First-principles data

Task: estimate the MEAM (force field) result for VPd5 (space group Cmmm) (remark: without LO-TO splitting).
Answer: top optical phonon 249 cm-1